First-principles data

When a surface Si atom (bonded to O and 2 Si, and to C of the adsorbate; 1.4 Å below the adsorbate-free surface's top heavy atom) beside reacted C2H4 (inserted into a surface Si-Si bond) on Si(100)-2×1 surface saturated with H–Si–Si–OH dimers, all oriented the same way within a row (coverage 0.85 per nm²) is calculated with HSE06 ΔSCF on r2SCAN+rVV10 geometries (remark: other products may be lower), the Si 2p3/2 binding energy (referenced to the vacuum level of the adsorbate-free surface, calibrated to one measured line) is 104.76 eV and the ΔBE(Si 2p3/2) vs. the substrate peak is 1.07 eV.

When a Si atom (in C3H9O3Si; bonded to 3 O, and to O of the surface) of the adsorbed product of the step O-H* + SiPh(OMe)3 → O-Si(OMe)3* + C6H6 on α-cristobalite SiO2(101) with 4.9 single silanols per nm² (coverage 0.61 per nm²) is calculated with PBEsol ΔSCF on r2SCAN+rVV10 geometries (remark: its lab check passed, but had no case like this; the product may have lower forms), the Si 2p3/2 binding energy (referenced to the vacuum level of the adsorbate-free surface, calibrated to one measured line) is 108.29 eV and the ΔBE(Si 2p3/2) vs. the substrate peak is -0.12 eV.